Simulation summary

## melt-quenched amorphous (Al₂O₃)₀.₆₉(Ta₂O₅)₀.₃₁
r²SCAN+rVV10 results
remark: a learned potential made the glass
mass density ρm: 5.230 g/cm3
elastic modulus: 131 GPa
mean cationic coordination number ⟨CN⟩: 4.97
average nearest-neighbor bond length: 1.871 Å
formation energy: -3.14 eV/atom

## melt-quenched amorphous Si₀.₈₈Ca₀.₁₂O₁.₄₃₈N₀.₂₉₅
r²SCAN+rVV10 results
remark: a learned potential made the glass
mass density ρm: 2.555 g/cm3
elastic modulus: 93.6 GPa
mean cationic coordination number ⟨CN⟩: 4.22
average nearest-neighbor bond length: 1.781 Å
formation energy: -2.64 eV/atom

## melt-quenched amorphous (ZrO₂)₀.₅₂(BaO)₀.₄₈
r²SCAN+rVV10 results
remark: a learned potential made the glass
mass density ρm: 5.268 g/cm3
elastic modulus: 66.8 GPa
mean cationic coordination number ⟨CN⟩: 6.17
average nearest-neighbor bond length: 2.429 Å
formation energy: -3.45 eV/atom

## a-Co₃₉Ni₂₉Nb₂₀W₁₂ (at.%)
r²SCAN results
remark: a learned potential made the glass
mass density ρm: 10.50 g/cm3
average coordination number Z: 12.4
average nearest-neighbor bond length: 2.632 Å
formation energy: 0.0711 eV/atom

## melt-quenched amorphous Al₀.₆₅Si₀.₃₅O₀.₈₀₃N₀.₅₈₁
r²SCAN results
remark: a learned potential made the glass
static relative permittivity εr: 8.98

## melt-quenched amorphous (TiO₂)₀.₇₁₈(Ta₂O₅)₀.₂₈₂
r²SCAN with HSE06's shift results
remark: a learned potential made the glass
theoretical Tauc optical gap: 4.19 eV
refractive index at 633 nm: 2.287

## melt-quenched amorphous (HfO₂)₀.₅₆(TiO₂)₀.₂₃(SiO₂)₀.₂₁
r²SCAN+rVV10 results
remark: a learned potential made the glass
mass density ρm: 6.705 g/cm3
elastic modulus: 121 GPa
mean cationic coordination number ⟨CN⟩: 5.64
average nearest-neighbor bond length: 1.999 Å
formation energy: -3.44 eV/atom

## melt-quenched amorphous (SiO₂)₀.₇₅(B₂O₃)₀.₁₄₄(Y₂O₃)₀.₁₀₆
r²SCAN with HSE06's shift results
remark: a learned potential made the glass
theoretical Tauc optical gap: 6.49 eV
refractive index at 633 nm: 1.572